the gas-phase oxidative addition RhCl(PF3) + HBr → RhHBrCl(PF3)
functional: ωB97X-D3(BJ)
Br–H distance in the product (broken bond): 2.92 Å
Mayer bond order (MBO) of the cleaved Br–H bond in the product: 0.00
r(Rh–Br) for the bond formed in the product: 2.40 Å
MBO(Rh–Br) for the new bond in the product: 0.92
r(Rh–H) for the bond formed in the product: 1.50 Å
MBO(Rh–H) for the new bond in the product: 0.91